Computed values

Crystal & Space group & System & Theory & DOS near E$_F$ (about ±0.4 eV) [states/eV per atom] \\
\hline
La$_3$Sn$_3$Y$_2$ & P6$_3$/mcm, No. 193 & neutral V$_{\mathrm{Y}}$ defect, 32-atom simulation cell & DFT-PBEsol & 0.938 \\